PBE0-D3(BJ) on r2SCAN+rVV10 geometries run on densified form of amorphous SiO₂, reaction Si-O + H2O → Si-OH + H-O of one molecule with one Si-O bond, at one 1.64 Å bond picked for a low product, with the attacked Si bonded to 4 O, and the leaving O to 2 Si at an angle of 123° to the bond (remark: barely checked against measurements; the glass is a bond-switching model; probably about 0.2 eV too low, to judge by coupled cluster on molecules) finished: transition-state energy (relative to the free gas and the empty glass) = 0.96 eV, activation barrier (from the molecule's lowest state beside the bond) = 0.94 eV